We ran rev-vdW-DF2 on one Sn atom filling a single W vacancy 3.1 Å beneath the Si-terminated (112) facet of tetragonal-phase WSi2 (remark: metastable, as a structure with a displaced host atom lies lower) and found that its h_Sn above the clean-surface top atomic plane is -2.72 Å, its Sn displacement from the ideal lattice site is 0.43 Å, its distance from the tin atom to its nearest silicon neighbor is 2.75 Å, its distance from the tin atom to its nearest tungsten neighbor is 2.96 Å, its partial charge on Sn from Bader analysis is 0.36 e and its greatest distance moved by a host atom is 1.09 Å.

When a single Sn dopant replacing a host atom 2.3 Å under the Pd(111) surface is calculated with rev-vdW-DF2, the h_Sn above the clean-surface top atomic plane is -2.16 Å, the Sn displacement from the ideal lattice site is 0.10 Å, the distance from the tin atom to its nearest palladium neighbor is 2.75 Å, the partial charge on Sn from Bader analysis is 0.97 e and the greatest distance moved by a host atom is 0.08 Å.

We ran rev-vdW-DF2 on a single Sn-for-Co substitution 4.1 Å under the mixed Al–Co termination of CoAl(110) and found that its h_Sn above the clean-surface top atomic plane is -4.01 Å, its Sn displacement from the ideal lattice site is 0.13 Å, its distance from the tin atom to its nearest aluminum neighbor is 2.62 Å, its distance from the tin atom to its nearest cobalt neighbor is 2.74 Å, its partial charge on Sn from Bader analysis is -0.99 e and its greatest distance moved by a host atom is 0.32 Å.

We ran rev-vdW-DF2 on tin replacing one host atom in the outermost plane of the molybdenum (111) surface and found that its h_Sn above the clean-surface top atomic plane is 0.47 Å, its Sn displacement from the ideal lattice site is 0.47 Å, its distance from the tin atom to its nearest molybdenum neighbor is 2.89 Å, its partial charge on Sn from Bader analysis is -0.12 e and its greatest distance moved by a host atom is 0.07 Å.

We ran rev-vdW-DF2 on Sn in place of one Si atom in the top plane of the Si-terminated TaSi2(10-12) surface and found that its h_Sn above the clean-surface top atomic plane is 0.47 Å, its Sn displacement from the ideal lattice site is 0.47 Å, its distance from the tin atom to its nearest silicon neighbor is 2.82 Å, its distance from the tin atom to its nearest tantalum neighbor is 2.88 Å, its partial charge on Sn from Bader analysis is -0.09 e and its greatest distance moved by a host atom is 0.05 Å.

When Sn substituting for one Si atom in the top layer of the Ni/Si-terminated NiSi(111) surface (axes b < a < c) is calculated with rev-vdW-DF2, the h_Sn above the clean-surface top atomic plane is 0.62 Å, the Sn displacement from the ideal lattice site is 0.68 Å, the distance from the tin atom to its nearest nickel neighbor is 2.66 Å, the distance from the tin atom to its nearest silicon neighbor is 2.90 Å, the partial charge on Sn from Bader analysis is 0.41 e and the greatest distance moved by a host atom is 0.10 Å.